First-principles data

* MgBeSi2As4 (I-4), Sb substituting for Si (site 2 of 2), 1 in 16: r²SCAN cell parameter a 5.604 Å, lattice constant c 10.91 Å, ⟨d_NN⟩ (dopant site, 4-fold coordination) 2.689 Å, change in average atomic volume 1.302 %
* orthorhombic In2Ga5As6Sb (Imm2, #44), neutral Vac_As defect (site 2 of 6), simulation box of 28 atoms: HSE (remark: doubtful: the moment doesn't fit the electron count, so bands are partly filled on this k-mesh) calculated gap between the highest occupied and lowest unoccupied levels 0.000 eV, M_tot per cell 0.750 μB, maximum spin magnetic moment on a single atom 0.129 μB
* tetragonal Sc2CoAl8 (P4/mmm, #123), neutral C_i defect, simulation box of 33 atoms: HISS average DOS within approximately ±0.4 eV of the Fermi level 0.227 states/eV per atom
* tetragonal In2GeSTe2 (I4mm, #107), Br_S defect, sublattice concentration 1/5: LDA average DOS within approximately ±0.4 eV of the Fermi level 0.400 states/eV per atom
* monoclinic Pt5PdSe12 (C2/m, #12): r²SCAN+D3(BJ) (remark: doubtful: the average over energy may be far from the value at the Fermi level itself, and can even change the other way) average DOS within approximately ±0.4 eV of the Fermi level 0.190 states/eV per atom
* monoclinic Si5CGe4 (Cm, #8), (010) facet, 3.7 Å thick film: r²SCAN (remark: doubtful: it includes the strain energy of another functional's geometry) surface energy σ 1.0 J m⁻²
* tetragonal Zr2CoNiBi2 (P-4m2, #115): r²SCAN+rVV10 average DOS within approximately ±0.4 eV of the Fermi level 0.469 states/eV per atom
* NiAs-type SnCu (P63/mmc, #194), Sb_Cu defect, sublattice concentration 1/16: GGA-PBEsol average DOS within approximately ±0.4 eV of the Fermi level 0.358 states/eV per atom
* γ-Nb4N3, Cr_Nb defect (5-fold site), sublattice concentration 1/20: GGA-PBEsol ΔE_sub 1.6 eV
* 1T-PtSe2, neutral O_i defect, supercell size: 27 atoms, chemical potential limit: Se-rich: optB86b-vdW (remark: doubtful: it includes the strain energy of another functional's geometry) formation energy -0.1 eV
* orthorhombic SrPbHf2O6 (Amm2, #38): optB88-vdW calculated maximum gap around the Fermi energy 3.615 eV, calculated gap between the highest occupied and lowest unoccupied levels 3.615 eV
* tetragonal La3O4At (P4/mmm, #123): DD-RSH-CAM calculated maximum gap around the Fermi energy 4.496 eV, calculated gap between the highest occupied and lowest unoccupied levels 4.496 eV
* rhombohedral VSn2S6 (R-3, #148), 2D sheet, layer count 1: r²SCAN average DOS within approximately ±0.2 eV of the Fermi level 0.348 states/eV per atom
* Pd5SnTe2, neutral Pd_Sn defect in a sheet, supercell size: 32 atoms, reference: pure elements: SOGGA (remark: doubtful: it includes the strain energy of another functional's geometry) formation energy 2.5 eV
* orthorhombic Li2TlCl3 (Immm, #71), (010) facet, 12.8 Å thick film: vdW-DF-C09 surface energy σ 0.3 J m⁻²
* NaBaAgSnSe4 (I-4), (100) surface, 3.7 Å film: mBEEF calculated band-gap energy 2.2 eV